r2SCAN+rVV10 gives the band of the Si-O stretch of OH bonded to Hf and Si (mixed with the torsion of OH bonded to Si; 2 modes per cell) at the reacting site before the step O-H* + O-Hf(OH)3* → (O)2Hf(OH)2* + H2O (earlier: HfCl4 binds at O-H and loses Cl as HCl, then H2O replaces the grafted group's Cl with OH, releasing HCl (three times)) on amorphous SiO<sub>2</sub> with a surface OH density of 4.1 nm⁻² (1.5 nm² cell) (remark: one small patch, and a learned potential made the glass) a mean bond distance of the stretching bonds of 1.643 Å, a Cartesian spring constant between the bonded atoms along the internuclear axis of 23.2 eV/Å² and a share of the assigned vibration in the band of 43 %.
r2SCAN+rVV10 gives the band of the Ge-Cl stretch of Cl bonded to Ge (one mode per cell) at the reacting site after the step SiH2Cl2(g) → SiH2Cl* + Cl* (at two bonded surface atoms (bare Ge and bare Ge)) on H-terminated Si(110) (apart from the reaction site) (1.3 nm² cell) (remark: the product may have lower forms) a mean bond distance of the stretching bonds of 2.208 Å and a Cartesian spring constant between the bonded atoms along the internuclear axis of 10.4 eV/Å².
r2SCAN+rVV10 predicts that the band of the symmetric C-H stretch of CH2 bonded to C and N (mixed with the symmetric C-H stretch of CH3 bonded to N; one mode per cell) at the reacting site before the step N-Hf(NH2)(NEtMe)2* + NH3 → N-Hf(NH2)2(NEtMe)* + HNEtMe (earlier: Hf(NEtMe)4 binds at N-H and loses NEtMe as HNEtMe, then NH3 replaces the grafted group's NEtMe with NH2, releasing HNEtMe) on β-phase Si<sub>3</sub>N<sub>4</sub> (0001) surface with areal densities of 6.0 NH<sub>2</sub>/nm² and 6.0 NH/nm² (1.5 nm² cell) has a mean bond distance of the stretching bonds of 1.106 Å, a Cartesian spring constant between the bonded atoms along the internuclear axis of 25.8 eV/Å² and a share of the assigned vibration in the band of 66 %.
r2SCAN+rVV10 predicts that the band of the O-H stretch of OH bonded to Hf (one mode per cell) at the reacting site before the step O-H* + AlMe3 → O-AlMe2* + CH4 on hydroxylated monoclinic HfO<sub>2</sub>(-111) with terminal and bridging OH densities of 2.3 and 2.3 nm⁻² respectively (1.3 nm² cell) has a mean bond distance of the stretching bonds of 0.961 Å and a Cartesian spring constant between the bonded atoms along the internuclear axis of 49.7 eV/Å².